When 4-atom Pd cluster supported on α-cristobalite SiO2(101) with a single-silanol density of 4.9 nm⁻² (unreacted adsorbed state) is calculated with rev-vdW-DF2 (remark: the same calculation in r2SCAN+rVV10 missed its lab check; may include a change of the surface itself; the flat form isn't level), the energy of the heaped or upright form less the flat-lying form is -1.57 eV.

We ran transition-state theory on rev-vdW-DF2//r²SCAN+rVV10 on tetrakis(dimethylamido)hafnium adsorbed on a full inhibitor layer of aniline (bound by aniline + OH* → C6H6N* + H2O; 2.7 per nm²) on a-TiO2 (4.1 OH/nm²) (1.46 nm² supercell) (remark: not checked against measurements; one patch of a glass that a learned potential made; with estimated vibrations) and found that its Arrhenius activation energy of molecular desorption (250 °C) is 1.82 eV, its log10 of the rate constant of molecular desorption in s⁻¹ (150 °C) is 1.9, its log10 of the rate constant of molecular desorption in s⁻¹ (250 °C) is 6.0 and its log10 of the rate constant of molecular desorption in s⁻¹ (350 °C) is 8.8.

When Ga on Si's site next to interstitial C in diamond cubic Si [Fd-3m] (charge 0, spin 1/2, about C2v symmetry, nucleus: Ga with 1 C at 1.92 Å and 2 Si at 2.32 Å, part of the defect, 1.92 Å from the atom with the most spin) is calculated with PBEsol on HSE06 geometries (remark: the isotropic part lacks core polarization), the isotropic ⁶⁹Ga hyperfine coupling a is -56.0 MHz and the axial ⁶⁹Ga hyperfine coupling b (A∥ = a + 2b) is 1.33 MHz.

We ran r²SCAN-D4//ωB97X-D3(BJ) on the gas-phase dissociation WO2(OMe) → WO2 + OCH3 (remark: not checked against measurements) and found that its bond dissociation energy at 0 K is 4.83 eV.

We ran ωB97M-V without VV10//ωB97X-D3(BJ) on gaseous SrI2 (name: strontium diiodide) and found that its dipole moment is 0.08 D.

When CH3N(C)CHCN(CH)CH3 adsorbed on the Co(0001) surface is calculated with rev-vdW-DF2 (remark: this method missed its lab check), the formation energy (against CH4(g), NH3(g) and H2(g)) is 6.99 eV.

When a Ga atom (bonded to 4 O; 3.03 Å from the defect) at interstitial H (charge +1; as a hydroxyl; nearest metals Ga at 2.3 Å, Ga at 2.4 Å, In at 2.6 Å, Ga at 3.0 Å and Ga at 3.0 Å) in amorphous InGaZnO4 generated with a cooling rate of 3 K/ps is calculated with HSE06 on r²SCAN geometries (remark: such values missed their lab check; a learned potential made the glass), the quadrupole coupling C_Q of ⁷¹Ga is -12.3 MHz.

When gaseous BaI (name: barium monoiodide) is calculated with ωB97M-V//ωB97X-D3(BJ) (remark: not checked against measurements; the neutral has a lower form; probably a little low, as the bonds to iodine come out too short), the vertical electron affinity is 1.01 eV.

We ran HSE06 on r²SCAN geometries on an O atom (bonded to 2 In, 2 Ga and 1 Zn at 1.97 to 2.45 Å) in amorphous indium gallium zinc oxide with an atomic ratio of In:Ga:Zn = 2:1:1 (quenched structure 4, no defects) (remark: such values missed their lab check; a learned potential made the glass; the sign means little, as η is near 1) and found that its quadrupole coupling C_Q of ¹⁷O is -2.80 MHz.

We ran DD-PBE0 on HSE06 geometries on titanium incorporated on the hafnium sublattice in hafnium zirconium oxide HfZrO4 [Pc, #7] (polar orthorhombic phase, Hf and Zr in alternate (001) planes, charge -2, spin 1, about C1 symmetry, nucleus: O with 2 Zr at 2.03 to 2.17 Å and 1 Hf at 2.10 Å, 3.59 Å from the atom with the most spin) and found that its isotropic ¹⁷O hyperfine coupling a is -2.52 MHz, its axial ¹⁷O hyperfine coupling b (A∥ = a + 2b) is -0.66 MHz, its quadrupole coupling eQVzz/h of ¹⁷O is 1.32 MHz and its net spin on the atom (in its Voronoi cell) is 0.013 electrons.

We ran ωB97M-V without VV10//ωB97X-D3(BJ) on gaseous HfF3Cl (name: chlorotrifluorohafnium) and found that its dipole moment is 0.06 D.

When the carbon–vacancy complex (C_N–V_N) in beta-Si3N4 (lowest-energy configuration for each charge state) is calculated with DD-r²SCAN (remark: not checked against measurements), the lowest principal value of the elastic dipole (positive if it expands the crystal) (charge +2, Fermi level at the valence band top) is 5.3 eV, the middle principal value of the elastic dipole (positive if it expands the crystal) (charge +2, Fermi level at the valence band top) is 14.7 eV and the highest principal value of the elastic dipole (positive if it expands the crystal) (charge +2, Fermi level at the valence band top) is 23.1 eV.

When an O atom (bonded to 1 In, 1 Ga and 1 Zn; 2.80 Å from the defect) at interstitial H (charge -1; as H on metal; nearest metals Zn at 1.6 Å, Zn at 1.7 Å, Zn at 2.9 Å, Ga at 3.2 Å and In at 3.5 Å) in amorphous indium gallium zinc oxide with an atomic ratio of In:Ga:Zn = 1:1:4 is calculated with r2SCAN meta-GGA (remark: not checked against measurements; a learned potential made the glass; usually not the lowest form at this charge; includes a lasting rearrangement of the glass; without the cell's charged background, about 0.2 eV higher per unit of positive charge; with the core hole its sign may differ), the initial-state O 1s binding-energy shift (relative to its element's mean in the defect-free film) is -0.03 eV and the initial-state O 1s binding-energy shift (relative to the same atom without the defect) is 0.41 eV.

We ran ωB97M-V//PBE0-D3(BJ) on the gas-phase reaction Ga(nPr)Cl2 → GaCl2 + nPr (remark: not checked against measurements) and found that its bond dissociation enthalpy at 298 K is 301.8 kJ/mol, its Gibbs energy of reaction at 298 K and 1 bar is 247 kJ/mol, its Gibbs energy of reaction at 500 K and 1 bar is 208 kJ/mol and its Gibbs energy of reaction at 700 K and 1 bar is 170 kJ/mol.

When the reaction [C4H9O3P]H* + MoCl5 → [C4H9O3P]MoCl4* + HCl at a full inhibitor layer of butylphosphonic acid (bound by BuPO3H2 + OH* → PC4H10O3* + H2O; 5.6 per nm²) on OH-covered Cu2O(100) (5.6 bridging OH per nm²), a model for native Cu oxide (A = 1.43 nm², P = 10 Pa) is calculated with transition-state theory on r²SCAN+rVV10 (remark: not checked against measurements; from a constrained structure, not a true saddle; the adsorbed precursor is ionized, so this holds only at about one per cell; with estimated vibrations), the Arrhenius activation energy of the reaction from the adsorbed state (400 °C) is 4.60 eV, the log10 of the prefactor of the reaction from the adsorbed state in s⁻¹ (400 °C) is 13.1 and the log10 of the rate constant of the reaction from the adsorbed state in s⁻¹ (400 °C) is -21.3.

When hcp Zn [P63/mmc] is calculated with TASK (remark: not checked against measurements), the ballistic conductance per area (across the (0001) plane) is 0.823 ×10¹⁵ S/m², the ballistic conductance per area (across the (10-10) plane) is 0.692 ×10¹⁵ S/m², the ballistic conductance per area (across the (11-20) plane) is 0.738 ×10¹⁵ S/m², the ballistic conductance per area (across the (10-11) plane) is 0.749 ×10¹⁵ S/m² and the ballistic conductance per area (mean over all planes) is 0.777 ×10¹⁵ S/m².

We ran DFT (PBEsol) on a substitutional beryllium dopant in face-centered cubic Rh (remark: this method missed its lab check) and found that its relaxation volume is -3.5 Å³, its slope of the formation energy with tensile biaxial strain in the (111) plane is 96 meV/% and its slope of the formation energy with tensile strain under uniaxial stress along [100] is 25 meV/%.

When C15 TaBe2 (r2SCAN-optimized geometry) is calculated with HSE06 hybrid DFT, the ballistic conductance per area (across the (001) plane) is 0.428 ×10¹⁵ S/m², the ballistic conductance per area (across the (110) plane) is 0.442 ×10¹⁵ S/m² and the ballistic conductance per area (across the (111) plane) is 0.454 ×10¹⁵ S/m².

When EtSH adsorbed on 4H-SiC(0001), with one OH on each top Si atom (molecularly adsorbed at 1.02 per nm²) is calculated with RPBE-D3//r²SCAN+rVV10 (remark: not checked against measurements; an idealized termination), the adsorption energy (negative if bound) is -0.35 eV.

When P on Al's site in α-Al2O3 [R-3c] (charge -3, spin 1/2, about C1 symmetry, nucleus: Al with 6 O at 1.83 to 1.98 Å, 4.49 Å from the atom with the most spin) is calculated with DD-PBE0 on HSE06 geometries (remark: this charge is never the stable one), the quadrupole coupling eQVzz/h of ²⁷Al is -2.83 MHz and the net spin on the atom (in its Voronoi cell) is 0.005 electrons.

We ran r²SCAN+rVV10 on one Co atom on free-standing nanoporous graphene with a F-terminated one-ring pore (6 C atoms removed, 6 rim atoms each bonded to one F) (at the relaxed adatom position) and found that its Bader charge of Co is 0.68 e, its Hirshfeld moment of Co is 1.30 μB, its net spin moment is 1 μB and its shortest Co-C distance is 1.81 Å.

We ran PBE0-D3(BJ) on the gas-phase reaction AlPhCl2 → AlCl2 + Ph (remark: not checked against measurements) and found that its bond dissociation enthalpy at 298 K is 376.9 kJ/mol and its reaction entropy at 298 K and 1 bar is 183 J/(mol K).

When the ligand transfer O* + MoF6 → O-MoF5* + F*, which hands F to a top Mo atom (originally bonded to 6 O) on pristine α-MoO3(010) (1.29 nm² surface cell) is calculated with RPBE//r²SCAN+rVV10 (remark: not checked against measurements; a higher saddle may lie on the way; a lower path may exist; the slab may be too thin), the activation barrier (from the adsorbed state) is 1.50 eV, the transition-state energy (relative to the separated reactants) is 1.87 eV, the reverse barrier is 0.30 eV and the overall barrier (largest rise from any state to a later one) is 1.87 eV.

When the coincidence interface of RuAl(110) with Si-terminated 3C-SiC(111) (domain-matched at 13:20 surface unit cells, 16.1° twist, SiC carrying strains of 0.8% and -1.3%) is calculated with r2SCAN meta-GGA (remark: not checked against measurements; an idealized interface), the work of cleaving inside the RuAl, leaving its interfacial layer attached is 4.19 J/m².

When vacancy-compensated Al-doped ZrO2 (monoclinic, P21/c) with 12.5% Al on cation sites and 3.12% vacancies on O sites (zero pressure, one Zr28Al4O62 SQS) is calculated with r²SCAN+rVV10, the mean Bader charge of Al is 2.60 e, the mean Bader charge of Zr is 2.67 e and the mean Bader charge of O is -1.37 e.

When the reaction [C6H6N]* + Hf(OtBu)4 → OtBu* + [C6H6N]Hf(OtBu)3 (Hf(OtBu)4 = tetrakis(tert-butoxo)hafnium) at a full inhibitor layer of aniline (bound by aniline → C6H6N* + ½ H2; 5.4 per nm²) on clean Cu(111) surface (1.48 nm² supercell) is calculated with optB88-vdW//r²SCAN+rVV10 (remark: not checked against measurements; a surface atom is drawn up, over an unknown barrier), the reaction energy (from the separated reactants to the adsorbed products) is 0.27 eV and the reaction energy (from the separated reactants to the separated products) is 1.98 eV.

We ran HSE06 hybrid DFT on V_Ge near the SiO2/Si0.75Ge0.25(001) interface with Si0.75Ge0.25 coherently strained to Si (6.3 Å from interface 1 on the Si0.75Ge0.25 side, at a site with 1 Ge and 3 Si nearest neighbours) (remark: one site in one model) and found that its net spin moment (charge state -1) is 1 μB, its shortest distance across the vacancy, Si-Si (charge state -1) is 2.78 Å and its largest Hirshfeld spin of one atom, on Si (charge state -1) is 0.45 μB.

When one CO2 molecule in OSG (SiCOH) with a Si-CH2-Si to Si-O-Si ratio of 1:3 (Si32C16O48H32 cell) (one cell's permeation bottleneck, inside a 9 Si/1 C/8 O ring, center 2.24 Å from the nearest original glass atom position, tightest contact 2.08 Å from O to H) is calculated with transition-state theory on r²SCAN+rVV10 (remark: not checked against measurements; the glass is a bond-switching model; may hold only below about 10^4 Pa; a lower path may be missing; uncertain by an order of magnitude or more; a real film may be far more permeable), the log10 of the permeability in mol/(m s Pa) (that cell's, dilute gas, 25 °C) is -30.6.

We ran r²SCAN ΔSCF on r²SCAN+rVV10 geometries on an O atom (in MoO2; bonded to Mo) of the adsorbed product of the step MoO2Cl* → MoO2* + Cl* (earlier: MoO2Cl2 dissociates at its bond to Cl) on clean Ru(0001) surface (surface coverage 0.99 nm⁻²) (remark: its lab check passed, but had no case like this; the product may have lower forms) and found that its core-level O 1s binding energy (from the Fermi level, calibrated to one measured line) is 528.88 eV.

We ran harmonic transition-state theory on rev-vdW-DF2 on the dissociation of adsorbed CHNH to adsorbed CH and NH on Si-terminated TiSi(210) (lattice constants b < c < a) (remark: this method missed its lab check on barriers) and found that its log10 of the forward rate constant in s⁻¹ (200 °C) is 4.9, its log10 of the forward rate constant in s⁻¹ (300 °C) is 6.4, its log10 of the forward rate constant in s⁻¹ (400 °C) is 7.4 and its log10 of the backward rate constant in s⁻¹ (300 °C, per site at unit coverages) is -2.2.

When the gas-phase dissociation V(NEtMe)4 → V(NEtMe)3 + NEtMe is calculated with r²SCAN-D4//ωB97X-D3(BJ) (remark: not checked against measurements), the bond dissociation energy at 0 K is 2.93 eV.

When a surface O atom (bonded to 3 Hf, and to Ti of the adsorbate; 1.2 Å below the adsorbate-free surface's top heavy atom) beside the adsorbed product of the step O-H* + TiCl4 → O-TiCl3* + HCl on hydroxylated monoclinic HfO2(-111), with 2.3 terminal OH and 2.3 bridging OH per nm² (coverage 0.76 per nm²) is calculated with r²SCAN on r²SCAN+rVV10 geometries (remark: the product may have lower forms), the Bader charge of O (ground state) is -1.34 e and the Bader charge of O (with the core hole, counting its charge) is -0.84 e.